## Pt$_{2}$NiSi in Fmmm, orthorhombic
DFT-PBEsol results
remark: doubtful: the average over energy may be far from the value at the Fermi level itself, and can even change the other way
near-Fermi-level density of states (DOS, window half-width ≈ 0.4 eV): 0.506 states/eV per atom

## MgZnSi2O6 in P3m1
DFT-PBEsol results
electron effective mass m*: 0.31 m_0

## ordered Ta$_{0.25}$Nb$_{0.75}$As$_{0.5}$P$_{0.5}$ in C2, monoclinic
DFT (LDA) results
computed energy band gap: 0.0 eV

## Cd$_{3}$PtGa$_{3}$Ge$_{2}$ in P$\bar{6}$2m, hexagonal, under 6 GPa pressure
DFT-PBEsol results
remark: doubtful
near-Fermi-level density of states (DOS, window half-width ≈ 0.2 eV): 0.403 states/eV per atom

## CdZnTiSe$_{4}$ in I$\bar{4}$, tetragonal
DFT-r2SCAN results
directional harmonic mean hole mass ⟨1/m$_{h}$*⟩⁻¹: 1.032 m_0

## ordered Ba$_{0.5}$Sr$_{0.5}$ZrO$_{3}$ in Imm2, orthorhombic, uniaxial strain ε = -1% along [100]
DFT-r2SCAN results
remark: doubtful
directional harmonic mean hole mass ⟨1/m$_{h}$*⟩⁻¹: 2.357 m_0

## CdSbSe2I in C2/m
DFT-PBEsol results
remark: doubtful
directional harmonic mean hole mass ⟨1/m$_{h}$*⟩⁻¹: 0.842 m_0

## Sc$_{3}$Au$_{2}$Si$_{4}$ in C2/m, monoclinic
DFT-r2SCAN results
volumetric mass density: 6.783 g cm⁻³
average nearest-neighbour interatomic distance: 2.516 angstrom
a-axis length: 10.13 angstrom
lattice parameter b: 4.123 angstrom
c lattice constant: 7.963 angstrom
β angle of the conventional unit cell: 109.3 degrees

## W3Sn in Pm-3n
DFT-HSE06 results
near-Fermi-level density of states (DOS, window half-width ≈ 0.2 eV): 0.410 states/eV per atom

## FeAl in Pm$\bar{3}$m, cubic, uniaxial strain ε = -2% along [110]
DFT-PBEsol results
magnetic moment per atom: 0.3 Bohr magnetons per atom

## Co2P2O7 in C2/m
DFT-r2SCAN results
E$_{form}$: -2.0 eV/atom

## Dy$_{2}$CuGa in P4/mmm, tetragonal, uniaxial strain ε = -0.75% along [001]
HISS results
remark: not the ground state
magnetic moment per atom: 2.6 Bohr magnetons per atom

## MoGeO$_{4}$ in P$\bar{4}$2$_{1}$m, tetragonal
DFT-r2SCAN results
near-Fermi-level density of states (DOS, window half-width ≈ 0.4 eV): 0.172 states/eV per atom
spin polarization near E$_{F}$: 91.55 %
highest spin moment of any atom: 1.762 Bohr magnetons
energy relative to the ordered I41md structure: 2.945 meV atom⁻¹

## FeC$_{4}$O$_{4}$ in Ibam, orthorhombic, using the RuC$_{4}$O$_{4}$ cell parameters
CAM-B3LYP results
computed energy band gap: 5.5 eV

## Li6PO5F in F-43m
DFT-PBEsol results
electron effective mass m*: 0.65 m_0

## IrSn$_{2}$ in Fm$\bar{3}$m, cubic, (001) biaxial strain, ε = +0.8%
DFT-PBEsol results
near-Fermi-level density of states (DOS, window half-width ≈ 0.2 eV): 0.437 states/eV per atom
Fermi velocity averaged over the Fermi surface: 7.522 10⁵ m/s
E$_{strain}$: 1.088 meV atom⁻¹
average in-plane stress (tensile positive): 1.325 GPa